Computed values

amorphous HfO2 with 6.7×10¹⁴ OH/cm², reaction [C6H6N]* + LaCp3 → C5H5* + [C6H6N]La(C5H5)2 (LaCp3 = tris(cyclopentadienyl)lanthanum) at a full inhibitor layer of aniline (bound by aniline + OH* → C6H6N* + H2O; 4.2 per nm²), 1.19 nm² surface unit cell, gas-phase pressure of 10 Pa by transition-state theory on r²SCAN+rVV10 (remark: not checked against measurements; from a constrained structure, not a true saddle; one patch of a glass that a learned potential made; the constraint may raise the top; with estimated vibrations) -> Arrhenius activation energy of the reaction from the adsorbed state (250 °C) 2.25 eV, log10 of the prefactor of the reaction from the adsorbed state in s⁻¹ (250 °C) 11.5, log10 of the rate constant of the reaction from the adsorbed state in s⁻¹ (250 °C) -10.1, log10 of the reverse rate constant in s⁻¹ (250 °C) 3.6, log10 of the reaction probability per collision (250 °C) -19.6
pristine Ru(0001), reaction Ru(EtCp)2 → C14H17Ru* + H* (by C-H scission; Ru(EtCp)2 = bis(ethylcyclopentadienyl)ruthenium) at a full inhibitor layer of benzenethiol (bound by PhSH → C6H5S* + ½ H2; 1.9 per nm²), 1.57 nm² surface unit cell, gas-phase pressure of 10 Pa by transition-state theory on optB88-vdW//r²SCAN+rVV10 (remark: not checked against measurements; the inhibitors move aside, over an unknown barrier; with estimated vibrations) -> Arrhenius activation energy of the reaction from the adsorbed state (250 °C) 0.92 eV, log10 of the rate constant of the reaction from the adsorbed state in s⁻¹ (250 °C) 4.0, log10 of the reverse rate constant in s⁻¹ (250 °C) 11.4, log10 of the reaction probability per collision (250 °C) -6.5
bare TiN(100), reaction TiI4 → TiI3* + I* at a full inhibitor layer of butanethiol (bound by BuSH → C4H9S* + ½ H2; 5.6 per nm²), 1.78 nm² cell, gas at 10 Pa by transition-state theory on rev-vdW-DF2//r²SCAN+rVV10 (remark: not checked against measurements; from a constrained structure, not a true saddle; its electronic state is in doubt; the inhibitors move aside, over an unknown barrier; the reference layer relaxed to a lower form; with estimated vibrations) -> Arrhenius activation energy of the reaction from the adsorbed state (400 °C) 3.75 eV, log10 of the rate constant of the reaction from the adsorbed state in s⁻¹ (400 °C) -15.8, log10 of the reaction probability per collision (400 °C) -31.2
bare Cu(111), reaction Mo(PhEt)2 → C16H19Mo* + H* (by C-H scission; Mo(PhEt)2 = bis(ethylbenzene)molybdenum), 1.48 nm² cell, gas at 10 Pa by transition-state theory on rev-vdW-DF2//r²SCAN+rVV10 (remark: this method missed its lab check on sticking probabilities; crowded by its periodic images; the adsorbed molecule is an ion; the path was followed in a higher electronic state; the saddle may be that of another motion; with estimated vibrations) -> Arrhenius activation energy of the reaction from the adsorbed state (250 °C) 1.58 eV, log10 of the rate constant of the reaction from the adsorbed state in s⁻¹ (250 °C) -2.0
methylated amorphous SiO2 (a model of SiOCH), with 2.8 Si-CH3 and 1.4 OH per nm², reaction Mo(PhEt)2 → Mo(PhEt)* + PhEt (Mo(PhEt)2 = bis(ethylbenzene)molybdenum), 1.45 nm² cell, gas at 10 Pa by transition-state theory on HSE06-D3(BJ)//r²SCAN+rVV10 (remark: r2SCAN+rVV10 missed its lab check on sticking probabilities; a higher saddle may lie on the way; a lower path may exist; an approximate top, which may be no true saddle; one patch of a glass that a learned potential made; the saddle covers only part of the step; the saddle may be that of another motion; the slab may have a lower form) -> Arrhenius activation energy of the reaction from the adsorbed state (250 °C) 2.30 eV, log10 of the reverse rate constant in s⁻¹ (250 °C) 12.5, log10 of the reaction probability per collision (250 °C) -20.1